gas-phase dissociative ionization e⁻ + InMe2(PH3) → InMe(PH3) + CH3⁺ + 2 e⁻ by CCSD(T)//ωB97X-D3(BJ) (remark: not checked against measurements) => thermochemical threshold energy at 0 K 10.94 eV
a-Ga2O3, Ga atom (neighbours O at 1.90, 1.93, 1.94, 1.98 and 2.01 Å; nearest metal Ga at 2.81 Å; 5.56 Å from the defect) at interstitial H (charge 0; as a hydroxyl; nearest metals Ga at 2.4 Å, Ga at 2.6 Å, Ga at 2.6 Å, Ga at 3.2 Å and Ga at 3.2 Å) by LAK on r2SCAN geometries (remark: not checked against measurements; a learned potential made the glass; the isotropic part lacks core polarization; this form is never the stable one in HSE06) => isotropic ⁶⁹Ga hyperfine coupling 80.3 MHz, principal ⁶⁹Ga hyperfine value (smallest in size) 78.2 MHz, principal ⁶⁹Ga hyperfine value (middle in size) 78.5 MHz, principal ⁶⁹Ga hyperfine value (largest in size) 84.3 MHz
alpha-quartz SiO2, Ga at the Si position, μ_tot(q = +1) = 2 μB, μ_tot(q = 0) = 1 μB, q = 0 in a metastable atomic configuration by HSE06 (remark: from an extrapolated curve; such values missed their lab check) => relaxation energy (charge +1, from the geometry of charge 0) 0.94 eV, Huang Rhys factor (charge +1, from the geometry of charge 0) 22
polar orthorhombic (Pca21) HfO2 with V on 12.5% of the cation sites and compensating vacancies on 3.12% of the cation sites, stress-free, one quasi-random Hf27V4O64 cell, single domain, axis 1 the long one and 3 along the polarization as counted from fluorite by r2SCAN+rVV10 => clamped-ion piezoelectric constant e33 0.53 C/m², internal-strain part of the piezoelectric constant e33 -2.06 C/m², clamped-ion elastic constant C33 444 GPa
substrate-free HfO2 film with a thickness of 4 cation layers, cut parallel to the (101) plane of the polar Pca21 crystal, polar along c, added OH⁻/H⁺ ion pairs at 1 per 36 Å² cell, anion on the positive face and cation on the negative by one-shot HSE06 on r2SCAN+rVV10 orbitals and geometries (remark: this method missed its lab check; sensitive to the arrangement of H; the k-mesh can miss a band edge) => ionisation energy (from the bulk band edge, polarization's positive face) 7.20 eV, ionisation energy (from the bulk band edge, polarization's negative face) 7.33 eV
(100)-oriented β-ZrF4 surface, ligand transfer F* + AlCl(CH3)2 → CH3* + AlFCl(CH3), which hands CH3 to a top Zr atom (originally bonded to 6 F; already with 2 CH3 in place of as many F), surface area of 1.54 nm² per cell by rev-vdW-DF2//r2SCAN+rVV10 (remark: not checked against measurements) => adsorption energy before reaction (negative if bound) -1.26 eV, reaction energy (from the separated reactants to the adsorbed products, before desorption) 0.64 eV, reaction energy (from the separated reactants to the separated products, in the surface's lowest form found) 1.11 eV
α-Ge, single vacancy, most favourable atomic arrangement for each defect charge by r²SCAN (remark: the spin is unsure) => relaxation volume (charge -2, Fermi level at the valence band top) -17.9 Å³, relaxation volume (charge -2, Fermi level at the conduction band bottom) -32.8 Å³, slope of the formation energy with tensile biaxial strain in the (001) plane (charge -2, Fermi level at the valence band top, minimum over orientations) 66 meV/%, slope of the formation energy with tensile biaxial strain in the (001) plane (charge -2, Fermi level at the valence band top, maximum over orientations) 181 meV/%, slope of the formation energy with tensile strain under uniaxial stress along [110] (charge -2, Fermi level at the valence band top, minimum over orientations) 32 meV/%, slope of the formation energy with tensile strain under uniaxial stress along [110] (charge -2, Fermi level at the valence band top, maximum over orientations) 89 meV/%
La–Al co-doped polar o-phase HfO2 (Pca2_1) with La on 6.25% and Al on 6.25% of cation sites, compensated by vacancies on 3.12% of O sites, no applied stress, Hf28La2Al2O62 quasirandom supercell (one configuration), homogeneous reversal via polar-spacer layer interchange by HSE06 on r2SCAN+rVV10 geometries (remark: not checked against measurements; the polar phase is strongly distorted; includes an atom's hop to another site) => switching barrier 25.8 meV per formula unit
Nb2Se (space group C2/m), r²SCAN geometry, b < c < a setting by HSE06 + Boltzmann transport with a constant mean free path (remark: not checked against measurements) => transverse orbital magnetoresistance Δρ/ρ (averaged over three axes, with field times mean free path at 100 T nm) 3.4 %, transverse orbital magnetoresistance Δρ/ρ (averaged over three axes, with field times mean free path at 1000 T nm) 91 %, longitudinal orbital magnetoresistance Δρ/ρ (averaged over three axes, with field times mean free path at 100 T nm) 1.7 %, longitudinal orbital magnetoresistance Δρ/ρ (averaged over three axes, with field times mean free path at 1000 T nm) 44 %
gaseous GeCl(OH), name: chloro(hydroxo)germanium by ωB97M-V without VV10//ωB97X-D3(BJ) (remark: not checked against measurements) => mean static electronic polarizability 7.46 Å³
gas-phase dissociative electron attachment e⁻ + iPrOH → iPr⁻ + OH, parent molecule: isopropanol by ωB97M-V//ωB97X-D3(BJ) (remark: not checked against measurements) => thermochemical threshold energy at 0 K 4.30 eV
bond-breaking step C2H4* → CH2CH* + H* on oxygen-precovered molybdenum (110), 8.0 O nm⁻², in-plane cell area 1.12 nm² by harmonic transition-state theory on rev-vdW-DF2 (remark: this method missed its lab check on clean surfaces' barriers; the layer rearranges into a higher form than its reference, and a lower one may exist; any barrier to entering the layer is left out) => log10 of the reaction probability per collision from the gas (300 °C, if the layer doesn't block it) 0.0
[ScF(OH)(H2O)4]+ (solvent: water), octahedral, spin multiplicity 1 by B3LYP-D4/C-PCM with no outer waters => O-H bond length of the most positive H 0.971 Å, zero-point energy 287.1 kJ/mol, coordination number of Sc 6
sinoite (Si2N2O), Al at the Si position, M_tot = 1 μ_B at q = 0, M_tot = 0 μ_B at q = -1 by r²SCAN (remark: such values missed their lab check) => effective phonon energy (charge 0, along the 0/-1 configuration coordinate) 40 meV, relaxation energy (charge -1, from the geometry of charge 0) 0.40 eV, Huang Rhys factor (charge -1, from the geometry of charge 0) 4.7, effective phonon energy (charge -1, along the 0/-1 configuration coordinate) 53 meV, emission width at 0 K (electron capture at charge 0) 0.48 eV
gas-phase dissociative ionization e⁻ + SnH2(OMe)2 → SnH(OMe)2⁺ + H + 2 e⁻ by CCSD(T)//ωB97X-D3(BJ) (remark: not checked against measurements) => thermochemical threshold energy at 0 K 10.42 eV
formation of AlBr* and CH3CH(CH2)CH3* from Al(CH3CH(CH2)CH3)Br* on the Al3Ta(110) surface terminated by aluminum by rev-vdW-DF2 (remark: this method missed its lab check) => activation barrier from the adsorbed reactant 1.11 eV
gas-phase EI fragmentation SnOF2 + e⁻ → [SnF2]⁺ + O + 2e⁻ by B2GP-PLYP-D3(BJ)//ωB97X-D3(BJ) (remark: not checked against measurements) => thermochemical threshold energy at 0 K 13.01 eV
an extra Mg atom in amorphous SiO2 with one OH group to six Si, charge +2, mean over cells by DD-PBE0 on r2SCAN geometries (remark: not checked against measurements; the glass is a bond-switching model; a lower path may be missing) => barrier to migrate 10 Å from its lowest site 2.06 eV
reaction InH2Cl(g) + e⁻ → InH2⁺(g) + Cl⁻(g) + e⁻ by B2GP-PLYP-D3(BJ)//ωB97X-D3(BJ) (remark: not checked against measurements) => thermochemical threshold energy at 0 K 7.31 eV
clean RuAl(110) slab, reacted thiophene (rearranged), coverage = 1.00/nm2 by r2SCAN on r2SCAN+rVV10 geometries (remark: other products may be lower) => work function with the adsorbate 4.16 eV
gas-phase reaction [GaMe2Cl]2 → 2 GaMe2Cl by a collision-limit estimate on r2SCAN-D4//PBE0-D3(BJ) (remark: not checked against measurements) => log10 of an upper bound on the high-pressure rate constant in s⁻¹ (200 °C) 6.6, log10 of an upper bound on the high-pressure rate constant in s⁻¹ (300 °C) 8.7, log10 of an upper bound on the high-pressure rate constant in s⁻¹ (400 °C) 10.1
Al3Nb (space group I4/mmm), randomly located oxygen interstitial defects (O_i), D0₂₂ structure, 3.1 defects per 100 lattice sites by PBEsol => root-mean-square displacement of the atoms from their lattice sites 0.06 Å, largest principal strain against the perfect crystal at equal volume (in any cell, uncertain by up to 2 points) 0.7 %, mean number of Al neighbors of an interstitial 4.6, mean number of Nb neighbors of an interstitial 1
rutile TiO2 with 1 Mg for Ti and 1 O vacancy in 8 formula units, lowest arrangement found, (110) film clamped to the lattice of MoO2, space group P1 by r2SCAN+rVV10 (remark: not checked against measurements; for one orientation of the dopants) => strain energy relative to the stress-free cell 201.8 meV per formula unit, mean in-plane stress (positive if tensile) -6.4 GPa, strain imposed on the film's plane through the basal lattice constant (positive if tensile) 5.43 %, strain imposed on the film's plane through lattice constant c (positive if tensile) -6.75 %
Gd–Si co-doped polar o-phase Hf0.5Zr0.5O2 (Pca2_1) with Gd on 6.25% and Si on 3.12% of cation sites, compensated by vacancies on 1.56% of O sites, zero stress, single Zr15Hf14Gd2SiO63 SQS, homogeneous polarization switching via Pbcm, O ions crossing the cation planes by PBEsol (remark: the same calculation in r2SCAN+rVV10 missed its lab check; real films switch at far lower fields) => intrinsic coercive field from the path's steepest slope (forward) 19.3 MV/cm, intrinsic coercive field from the path's steepest slope (backward) 19.9 MV/cm
44-degree asymmetric boundary joining the (0 1 -3) and (0 2 -1) faces of two MnP-type NiSi grains by PBEsol (remark: not checked against measurements) => grain boundary energy 0.95 J/m²
gaseous HfCl(NMe2)3, name: chlorotris(dimethylamido)hafnium by B2GP-PLYP-D3(BJ)//ωB97X-D3(BJ) (remark: not checked against measurements; the ion is at best metastable; a dipole-bound anion wouldn't show in this basis) => adiabatic electron affinity -0.50 eV
HfO2 on Al2O3 (both amorphous), Hf atom (bonded to 7 O at 1.97 to 2.50 Å; 3.4 Å from the defect's centre; 1.0 Å into the amorphous HfO2 from the interface) at interstitial H (charge +1; 1.9 Å into the amorphous Al2O3 from the interface) in a stack by HSE06 ΔSCF (remark: atoms' shifts narrowly missed their lab check; one small model of the interface; the frozen core made Hf's shifts 21% too large in test molecules) => core-level Hf 4f binding-energy shift (relative to the mean line inside the amorphous HfO2 without the defect) 0.66 eV
Si(111) with one H on each top Si atom, etch step (*Si)SiCl3 + HF(g) → *SiH + SiCl3F(g) (HF breaking the last Si-Si back bond), surface area of 1.15 nm² per cell by RPBE//r2SCAN+rVV10 (remark: r2SCAN+rVV10 missed its lab check on barriers) => activation barrier (from the adsorbed state) 1.92 eV, transition-state energy (relative to the separated reactants) 1.91 eV, reverse barrier (from the adsorbed products) 3.28 eV
diamond (C), single vacancy, M_tot = 3 μ_B at q = -1, M_tot = 2 μ_B at q = -2 by r²SCAN => mass-weighted displacement ΔQ between the charge states (-1/-2) 0.40 amu^½ Å, largest displacement of an atom between the charge states (-1/-2) 0.04 Å
gaseous RuO2I, name: iododioxoruthenium by r2SCAN-D4//ωB97X-D3(BJ) (remark: not checked against measurements; probably a little low, as the bonds to iodine come out too short) => vertical electron affinity 2.83 eV, anion vertical detachment energy 3.10 eV
amorphous In-Zn oxide (In:Zn = 1:3), In atom (bonded to 6 O; 3.59 Å from the defect) at an O vacancy holding two H (charge +2; as one H on metal and a hydroxyl; the missing O was bonded to 2 In and 2 Zn; nearest metals Zn at 1.8 Å, Zn at 2.3 Å, In at 2.5 Å, In at 2.6 Å and Zn at 2.8 Å) by r²SCAN (remark: such values missed their lab check, which had only other elements; a learned potential made the glass) => quadrupole coupling C_Q of ¹¹⁵In -312 MHz, field-gradient asymmetry η 0.41
gas-phase bond fission of SnF4(NH3) yielding SnF3(NH3) + F by ωB97M-V//ωB97X-D3(BJ) (remark: not checked against measurements) => bond dissociation energy at 0 K 4.75 eV